Simulation summary

Q: What does r²SCAN give for β-BaZrP2O8 (remark: has imaginary modes)?
A: The largest imaginary phonon frequency is -58 cm⁻¹, the maximum phonon frequency is 1211 cm⁻¹ and the maximum ωLO(Γ) is 1210 cm⁻¹.

Q: What does r²SCAN give for LiZr2As3O12 (R-3c) (remark: has imaginary modes)?
A: The largest imaginary phonon frequency is -93 cm⁻¹, the maximum phonon frequency is 1035 cm⁻¹ and the maximum ωLO(Γ) is 1035 cm⁻¹.

Q: What does r²SCAN give for Zn2BaF6 (C2/m) (remark: has imaginary modes)?
A: The largest imaginary phonon frequency is -22 cm⁻¹, the maximum phonon frequency is 479 cm⁻¹ and the maximum ωLO(Γ) is 479 cm⁻¹.

Task: estimate the r²SCAN+U result for MoYSr2O6 (C2/m) (remark: has imaginary modes).
Answer: largest imaginary phonon frequency -57 cm⁻¹ and maximum phonon frequency 790 cm⁻¹

Task: estimate the r²SCAN result for beta-Zn2V2O7 (C2/m) (remark: has imaginary modes).
Answer: largest imaginary phonon frequency -75 cm⁻¹, maximum phonon frequency 1009 cm⁻¹ and maximum ωLO(Γ) 1009 cm⁻¹

Q: What does r²SCAN give for Y2ScN3 (Immm) (remark: has imaginary modes)?
A: The largest imaginary phonon frequency is -34 cm⁻¹, the maximum phonon frequency is 622 cm⁻¹ and the maximum ωLO(Γ) is 600 cm⁻¹.

Task: estimate the r²SCAN result for Mo2AlKO8 (P-3m1) (remark: has imaginary modes).
Answer: largest imaginary phonon frequency -23 cm⁻¹ and maximum phonon frequency 1028 cm⁻¹

Q: What does r²SCAN+U give for Ti3GeO7 (P2_1/m) (remark: has imaginary modes)?
A: The largest imaginary phonon frequency is -160 cm⁻¹, the maximum phonon frequency is 980 cm⁻¹ and the maximum ωLO(Γ) is 959 cm⁻¹.

Q: What does r²SCAN+U give for TiLiSi2O6 pyroxene (remark: has imaginary modes)?
A: The largest imaginary phonon frequency is -79 cm⁻¹, the maximum phonon frequency is 1168 cm⁻¹ and the maximum ωLO(Γ) is 1168 cm⁻¹.

Task: estimate the r²SCAN+rVV10 result for ScAg3Y2Te6 (C2/m) (remark: has imaginary modes).
Answer: largest imaginary phonon frequency -17 cm⁻¹, maximum phonon frequency 221 cm⁻¹ and maximum ωLO(Γ) 221 cm⁻¹

Q: What does r²SCAN+rVV10 give for AlYBaS4 (P2_1/m) (remark: has imaginary modes)?
A: The largest imaginary phonon frequency is -76 cm⁻¹, the maximum phonon frequency is 529 cm⁻¹ and the maximum ωLO(Γ) is 529 cm⁻¹.

Task: estimate the r²SCAN result for Rb2TeO3 (C2/m) (remark: has imaginary modes).
Answer: largest imaginary phonon frequency -57 cm⁻¹, maximum phonon frequency 779 cm⁻¹ and maximum ωLO(Γ) 779 cm⁻¹

Q: What does r²SCAN give for Al12SrO19 (P6_3/mmc) (remark: has imaginary modes)?
A: The largest imaginary phonon frequency is -128 cm⁻¹, the maximum phonon frequency is 918 cm⁻¹ and the maximum ωLO(Γ) is 917 cm⁻¹.

Task: estimate the r²SCAN result for Ca2AlRuO6 (C2/m) (remark: has imaginary modes).
Answer: largest imaginary phonon frequency -109 cm⁻¹ and maximum phonon frequency 816 cm⁻¹

Task: estimate the r²SCAN+U result for SrFeSn(PO4)3 (R-3) (remark: has imaginary modes).
Answer: largest imaginary phonon frequency -37 cm⁻¹, maximum phonon frequency 1237 cm⁻¹ and maximum ωLO(Γ) 1237 cm⁻¹

Task: estimate the r²SCAN result for Bi2CaO4 (Fdd2) (remark: has imaginary modes).
Answer: largest imaginary phonon frequency -116 cm⁻¹, maximum phonon frequency 581 cm⁻¹ and maximum ωLO(Γ) 580 cm⁻¹

Task: estimate the r²SCAN+rVV10 result for Cu2Ba2S3 (C2/m) (remark: has imaginary modes).
Answer: largest imaginary phonon frequency -16 cm⁻¹, maximum phonon frequency 330 cm⁻¹ and maximum ωLO(Γ) 329 cm⁻¹

Task: estimate the r²SCAN result for V5S4 (I4/m) (remark: has imaginary modes).
Answer: largest imaginary phonon frequency -44 cm⁻¹ and maximum phonon frequency 395 cm⁻¹

Task: estimate the r²SCAN result for IrB2 (Pmmn) (remark: has imaginary modes).
Answer: largest imaginary phonon frequency -54 cm⁻¹ and maximum phonon frequency 827 cm⁻¹

Q: What does r²SCAN+rVV10 give for Ba2InTeS5 (Cmc21) (remark: has imaginary modes)?
A: The largest imaginary phonon frequency is -100 cm⁻¹ and the maximum phonon frequency is 340 cm⁻¹.

Q: What does r²SCAN give for LaSr2SbO6 (Pn-3) (remark: has imaginary modes)?
A: The largest imaginary phonon frequency is -82 cm⁻¹ and the maximum phonon frequency is 726 cm⁻¹.

Task: estimate the r²SCAN result for AlYSrS4 (P2_1/m) (remark: has imaginary modes).
Answer: largest imaginary phonon frequency -76 cm⁻¹, maximum phonon frequency 528 cm⁻¹ and maximum ωLO(Γ) 528 cm⁻¹

Task: estimate the r²SCAN+rVV10 result for CuYSrTeSe2 (Cmcm) (remark: has imaginary modes).
Answer: largest imaginary phonon frequency -23 cm⁻¹, maximum phonon frequency 223 cm⁻¹ and maximum ωLO(Γ) 223 cm⁻¹

Task: estimate the r²SCAN+rVV10 result for AuIn5Se8 (P-42m) (remark: has imaginary modes).
Answer: largest imaginary phonon frequency -25 cm⁻¹, maximum phonon frequency 237 cm⁻¹ and maximum ωLO(Γ) 234 cm⁻¹